Calculated properties

* Ba₂IrSr₆ (#225): DFT (r2SCAN) volume dependence of the magnetic moment, ∂ln m/∂ln V -1.01, bulk modulus (K) 11.5 GPa
* FeSnV₆ (#200): DFT (r2SCAN) volume dependence of the magnetic moment, ∂ln m/∂ln V 3.74, bulk modulus (K) 166 GPa
* GaHfIrNi (#216): DFT (r2SCAN) volume dependence of the magnetic moment, ∂ln m/∂ln V 1.13, bulk modulus (K) 201 GPa
* Ir₄La₂MnP₃ (#115): DFT (r2SCAN) volume dependence of the magnetic moment, ∂ln m/∂ln V 0.90, bulk modulus (K) 179 GPa
* CoNiPt₂ (#47): DFT (r2SCAN) volume dependence of the magnetic moment, ∂ln m/∂ln V 0.44, bulk modulus (K) 213 GPa
* Mn₄SnTi (#216): DFT (r2SCAN) volume dependence of the magnetic moment, ∂ln m/∂ln V 2.25, bulk modulus (K) 52.9 GPa
* Ba₂Sr (#139): DFT (r2SCAN) volume dependence of the magnetic moment, ∂ln m/∂ln V -0.02, bulk modulus (K) 9.7 GPa
* Ca₂CoO₆Rh (#2): r2SCAN+U volume dependence of the magnetic moment, ∂ln m/∂ln V 0.15, bulk modulus (K) 166 GPa
* Ti3V2Si3 (P63/mcm): DFT (r2SCAN) volume dependence of the magnetic moment, ∂ln m/∂ln V 5.89, bulk modulus (K) 160 GPa
* Al₈FeRh₂ (#71): DFT (r2SCAN) volume dependence of the magnetic moment, ∂ln m/∂ln V 1.81, bulk modulus (K) 134 GPa
* CoCuIn₂Ir₂Ti₂ (#115): DFT (r2SCAN) volume dependence of the magnetic moment, ∂ln m/∂ln V 0.81, bulk modulus (K) 181 GPa
* Ca₆IrPdSr₂ (#225): DFT (r2SCAN) volume dependence of the magnetic moment, ∂ln m/∂ln V -1.03, bulk modulus (K) 27.5 GPa